Simulation summary

With r2SCAN+rVV10, we obtain for a slab model of the monoclinic HfO2 (110) surface (P21/c, free-standing, 8 cation layers) (38 Å² surface cell, 3 HF added to each of the top and bottom faces) (remark: not checked against measurements) a CN_eff (cation layer 1 from the surface, two-face average) of 6.5, a CN_eff (cation layer 2 from the surface, two-face average) of 6.8, a CN_eff (cation layer 3 from the surface, two-face average) of 6.7 and a CN_eff (cation layer 4 from the surface, two-face average) of 6.8.
Calculations on a free-standing (110) slab of cubic (Fm-3m) ZrO2 with 8 cation layers (36 Å² surface cell, 2 H2O added to each of the top and bottom faces) with r2SCAN+rVV10 (remark: not checked against measurements; the film left that phase as it relaxed, and what it became depends on the search) yield a CN_eff (cation layer 1 from the surface, two-face average) of 6.4, a CN_eff (cation layer 2 from the surface, two-face average) of 6.55, a CN_eff (cation layer 3 from the surface, two-face average) of 6.8 and a CN_eff (cation layer 4 from the surface, two-face average) of 6.7.
With r2SCAN+rVV10, we obtain for an isolated slab with 8 metal-atom layers built from bulk ferroelectric Pca21 Hf0.5Zr0.5O2 in the (110) orientation (P ∥ c, alternating Hf/Zr planes, 2 H2O(ads)/37 Å² on each face) (remark: not checked against measurements; sensitive to the arrangement of H) a cation layer 1 effective coordination number (layers numbered from the higher-vacuum-level side) of 6.1, a cation layer 2 effective coordination number (layers numbered from the higher-vacuum-level side) of 6.6, a cation layer 3 effective coordination number (layers numbered from the higher-vacuum-level side) of 6.8, a cation layer 4 effective coordination number (layers numbered from the higher-vacuum-level side) of 6.7, a cation layer 5 effective coordination number (layers numbered from the higher-vacuum-level side) of 6.7 and a cation layer 6 effective coordination number (layers numbered from the higher-vacuum-level side) of 6.8.